NiCu7 [Fm-3m] by r2SCAN, from the optical spectrum => plasma energy of the free electrons 6.33 eV